[PBE] CsKNO8I in I-4m2, +2.4% uniaxial strain parallel to [110]: volume per atom = 19.7 A^3/atom
[PBEsol] AsZrN2Cl in I-4m2 (remark: doubtful): unit-cell edge length c = 11.72 Å
[MACE-MPA-0 (machine-learned potential)] Hf2Ti2N3 in R3m: bulk modulus B_0 = 226 GPa
[PBE+D3(BJ)] ordered GaSe0.75S0.25 in P3m1, +1.8% [11-20]/[0001] shear strain: average nearest-neighbour interatomic distance = 2.443 Å, shortest Ga–X distance (X in the first shell) = 2.392 Å, longest Ga bond length in the first coordination shell = 2.473 Å